DFT results

Ni16CuSn4PTeSe (I4mm) by r2SCAN meta-GGA (remark: the magnetic order is undecided) → maximum local magnetic moment 0.20 Bohr magnetons, volume magnetization μ0M 0.01 T, absolute value of the spin polarization at EF 1 %, energy of the lowest non-ferromagnetic order relative to the ferromagnetic state 0.1 meV per magnetic atom
MnO (manganese(II) oxide) (P42/mnm, No. 136) by r2SCAN meta-GGA → maximum local magnetic moment 3.86 Bohr magnetons, volume magnetization μ0M 0.00 T, energy of the lowest non-ferromagnetic order relative to the ferromagnetic state -202 meV per magnetic atom; vs measured: MnO (Fm-3m): ordered moment = 5 μB (for Mn, neutron diffraction)
AuFe3MnN4 (R3m, No. 160) by r2SCAN meta-GGA → maximum local magnetic moment 3.08 Bohr magnetons, volume magnetization μ0M 0.00 T, absolute value of the spin polarization at EF 0.00 %
B12FHfN2Sc8 (R3m, No. 160) by DFT (PBEsol) (remark: the magnetic order is undecided) → maximum local magnetic moment 0.14 Bohr magnetons, volume magnetization μ0M 0.03 T, absolute value of the spin polarization at EF 4 %